First-principles data

compound & symmetry & case & method & remark & result \\
\hline
reaction ZrCp2Cl2* + AlI2* → ZrCp2Cl* + AlClI2* on Al-terminated D023-ZrAl3(110) & - & - & harmonic transition-state theory on rev-vdW-DF2 & this method missed its lab check on barriers & log10 of the backward rate constant in s⁻¹ (300 °C, per site at unit coverages) 9.0 \\
HfN (hafnium nitride) & Fm-3m & unsupported 1.17-nm-thick nanosheet with (111) faces, made, 9 atomic planes, both outermost planes Hf, [10-1] transport at 300 K, from projections onto atom-centered spheres & DFT (r2SCAN) & magnetic here, unlike the bulk, perhaps spuriously; functionals differ widely on its moments & share of the ballistic conductance (layer 1 from the top, Hf) 23.2 %; share of the ballistic conductance (layer 2 from the top, N) 3.2 %; share of the ballistic conductance (layer 3 from the top, Hf) 9.2 %; share of the ballistic conductance (layer 4 from the top, N) 3.7 %; share of the ballistic conductance (layer 5 from the top, Hf) 21.5 % \\
HfO$_{2}$ (hafnium oxide) & Pca2$_{1}$ & substitutional Zr impurity at the Hf site neighboring a substitutional Ti impurity at the Hf site, charge -1, spin 1/2, about C1 symmetry, nucleus: O with 3 Hf at 2.09 to 2.20 Å and 1 Ti at 2.18 Å, 2.18 Å from the atom with the most spin & hybrid DFT (HSE06) & the electron may be partly the host's own & isotropic ¹⁷O hyperfine coupling a 1.82 MHz; axial ¹⁷O hyperfine coupling b (A∥ = a + 2b) -2.05 MHz; quadrupole coupling eQVzz/h of ¹⁷O -1.54 MHz; field-gradient asymmetry η 0.49; net spin on the atom (in its Voronoi cell) 0.013 electrons; net p spin on the atom (in its PAW sphere) 0.001 electrons \\
a-In-Zn-O (cation ratio In:Zn = 1:3) & - & O atom (bonded to 3 Zn at 1.90 to 1.94 Å), pristine structure from quench run 5 & HSE06 on r2SCAN geometries & such values missed their lab check; a learned potential made the glass & quadrupole coupling C_Q of ¹⁷O 3.58 MHz \\